optB88-vdW//rev-vdW-DF2 run on IrF on N/Ir(211) at an N precoverage of 3.7 atoms/nm², simulation cell of 1.09 nm² in the surface plane (remark: the same calculation in rev-vdW-DF2 missed its lab check on clean surfaces) finished: formation energy relative to Ir(s), HF(g) and H2(g) = -0.01 eV, adsorption energy penalty vs. the clean surface (positive = weaker binding) = 0.30 eV
HSE06-D3(BJ)//r2SCAN+rVV10 with a ωB97M-V cluster correction run on Cl-terminated Si(100)-(2×1), one Cl per dimer atom, etch step (*Si)SiCl3 + Cl(g) → *Si• + SiCl4(g) (Cl• breaking the last Si-Si back bond; once the site has reacted with 2 Cl2; Ge in place of one of the site's Si neighbours), lateral cell area of 1.18 nm² (remark: not checked against measurements; includes the strain of a crowded layer; without the halogen atom's spin-orbit coupling) finished: pre-reaction adsorption energy, negative for a bound state = -0.24 eV